Simulation summary

## (110)-oriented Hf3Sb surface (space group I-4)
r2SCAN meta-GGA results
remark: on (110), next to Hf
NH3 dissociation barrier relative to the adsorbed molecule at the r2SCAN level: 0.43 eV
NH3 dissociated-state energy with the fragments next to each other (r2SCAN meta-GGA): -3.28 eV
transition-state energy ETS for dissociative adsorption of NH3 (r²SCAN): -0.683 eV

## (010)-oriented Mg3Te2Se surface (space group Cc), against: CdTe
DD-RSH-CAM, as a correction to r2SCAN results
IP (DD-RSH-CAM): 6.84 eV
DD-RSH-CAM electron affinity: 2.96 eV

## NbCd8Zn7Si16P32 (space group I-4)
r2SCAN meta-GGA results
maximum local magnetic moment: 1.24 Bohr magnetons
μ0M: 0.03 T

## Sr16CdCo7Te8O48 (space group P-1)
r2SCAN+U results
bulk elastic modulus: 137 GPa